triclinic SrV3In5 (No. 2) | r2SCAN | net magnetic moment 0.00 μB per atom
cubic HfOS (No. 198) | r2SCAN | volume 15.3 Å³ per atom
monoclinic ScCrTaO7 (No. 4) | r2SCAN+rVV10 | calculated least direct gap 2.40 eV
monoclinic Sr2C3 (No. 12) | r2SCAN+rVV10 | density 4.08 g/cm³ | energy above competing phases -68 meV/atom | cohesive energy 5.60 eV/atom
triclinic ZrMoGa3 (No. 2) | r2SCAN | volume 16.7 Å³ per atom
orthorhombic LaTiAs2 (No. 63) | r2SCAN+rVV10 | calculated band gap 0.00 eV
tetragonal Mn2ZnAs2 (No. 137) | r2SCAN | lead of parallel spins over the best other order -425 meV per magnetic atom
rhombohedral AlWN3 (No. 148) | r2SCAN | shear modulus 132 GPa | Young's modulus 336 GPa
orthorhombic NbO(PO4) (No. 62), (0 1 1) facet | r2SCAN | surface energy 0.91 J/m²
monoclinic Cu2ZnMn(AsO4)2 (No. 12) | HSEsol | net magnetic moment 0.00 μB per atom
WMoSi4 (P4/mmm) | r2SCAN | density 8.11 g/cm³ | energy above competing phases 0 meV/atom | cohesive energy 5.77 eV/atom | states at Fermi level 0.07 per eV per atom
cubic GeP (No. 225) | r2SCAN+rVV10 | bulk modulus 102 GPa
cubic CuSb2 (No. 205) | r2SCAN+rVV10 | volume 22.0 Å³ per atom
tetragonal CsVS2 (No. 98) | r2SCAN+rVV10 | net magnetic moment 0.50 μB per atom
triclinic Cu2SeO6 (No. 2) | r2SCAN+rVV10 | formation energy -0.62 eV per atom
ScAsS3 (Pnma), no spin | r2SCAN+rVV10 | volume 22.2 Å³ per atom